First-principles data

gaseous WF5(SMe), name: pentafluoro(methanethiolato)tungsten by binary-encounter-Bethe (BEB) theory on G0W0 levels//ωB97X-D3(BJ) (remark: not checked against measurements) → Maxwellian-averaged ionization rate coefficient at an electron temperature of 2 eV 1.6e-16 m³/s, Maxwellian-averaged ionization rate coefficient at an electron temperature of 3 eV 1.6e-15 m³/s, Maxwellian-averaged ionization rate coefficient at an electron temperature of 5 eV 1.3e-14 m³/s, Maxwellian-averaged ionization rate coefficient at an electron temperature of 10 eV 8.5e-14 m³/s
gaseous HfCl2(NH3), name: amminedichlorohafnium by binary-encounter-Bethe (BEB) theory on G0W0 levels//ωB97X-D3(BJ) (remark: not checked against measurements; spin-contaminated) → Maxwellian-averaged ionization rate coefficient at an electron temperature of 2 eV 2.1e-15 m³/s, Maxwellian-averaged ionization rate coefficient at an electron temperature of 3 eV 9.3e-15 m³/s, Maxwellian-averaged ionization rate coefficient at an electron temperature of 5 eV 3.9e-14 m³/s, Maxwellian-averaged ionization rate coefficient at an electron temperature of 10 eV 1.5e-13 m³/s
gaseous IrF2(OH), name: difluoro(hydroxo)iridium by binary-encounter-Bethe (BEB) theory on G0W0 levels//ωB97X-D3(BJ) (remark: not checked against measurements) → Maxwellian-averaged ionization rate coefficient at an electron temperature of 2 eV 1.6e-16 m³/s, Maxwellian-averaged ionization rate coefficient at an electron temperature of 3 eV 1.5e-15 m³/s, Maxwellian-averaged ionization rate coefficient at an electron temperature of 5 eV 1.1e-14 m³/s, Maxwellian-averaged ionization rate coefficient at an electron temperature of 10 eV 6e-14 m³/s
gaseous SnEt2Cl2, name: dichlorodiethyltin by binary-encounter-Bethe (BEB) theory on G0W0 levels//ωB97X-D3(BJ) (remark: not checked against measurements) → Maxwellian-averaged ionization rate coefficient at an electron temperature of 2 eV 4.6e-16 m³/s, Maxwellian-averaged ionization rate coefficient at an electron temperature of 3 eV 4.3e-15 m³/s, Maxwellian-averaged ionization rate coefficient at an electron temperature of 5 eV 3e-14 m³/s, Maxwellian-averaged ionization rate coefficient at an electron temperature of 10 eV 1.6e-13 m³/s
gaseous FeBr(CO)3, name: bromotricarbonyliron by binary-encounter-Bethe (BEB) theory on G0W0 levels//ωB97X-D3(BJ) (remark: not checked against measurements; a ground state's spin is unsure) → Maxwellian-averaged ionization rate coefficient at an electron temperature of 2 eV 5.5e-16 m³/s, Maxwellian-averaged ionization rate coefficient at an electron temperature of 3 eV 3.7e-15 m³/s, Maxwellian-averaged ionization rate coefficient at an electron temperature of 5 eV 2.1e-14 m³/s, Maxwellian-averaged ionization rate coefficient at an electron temperature of 10 eV 1.1e-13 m³/s
gaseous ZnEt(iPr), name: ethyl(isopropyl)zinc by binary-encounter-Bethe (BEB) theory on G0W0 levels//ωB97X-D3(BJ) (remark: not checked against measurements) → Maxwellian-averaged ionization rate coefficient at an electron temperature of 2 eV 5.3e-16 m³/s, Maxwellian-averaged ionization rate coefficient at an electron temperature of 3 eV 4e-15 m³/s, Maxwellian-averaged ionization rate coefficient at an electron temperature of 5 eV 2.5e-14 m³/s, Maxwellian-averaged ionization rate coefficient at an electron temperature of 10 eV 1.3e-13 m³/s
gaseous PbOF2, name: difluorooxolead by binary-encounter-Bethe (BEB) theory on G0W0 levels//ωB97X-D3(BJ) (remark: not checked against measurements; too low, as an outer core shell is left out) → Maxwellian-averaged ionization rate coefficient at an electron temperature of 2 eV 7e-17 m³/s, Maxwellian-averaged ionization rate coefficient at an electron temperature of 3 eV 7.9e-16 m³/s, Maxwellian-averaged ionization rate coefficient at an electron temperature of 5 eV 6.6e-15 m³/s, Maxwellian-averaged ionization rate coefficient at an electron temperature of 10 eV 4.1e-14 m³/s
gaseous Hdmap, name: 1-dimethylamino-2-propanol by binary-encounter-Bethe (BEB) theory on G0W0 levels//ωB97X-D3(BJ) (remark: not checked against measurements) → Maxwellian-averaged ionization rate coefficient at an electron temperature of 2 eV 3.6e-16 m³/s, Maxwellian-averaged ionization rate coefficient at an electron temperature of 3 eV 3.1e-15 m³/s, Maxwellian-averaged ionization rate coefficient at an electron temperature of 5 eV 2.1e-14 m³/s, Maxwellian-averaged ionization rate coefficient at an electron temperature of 10 eV 1.2e-13 m³/s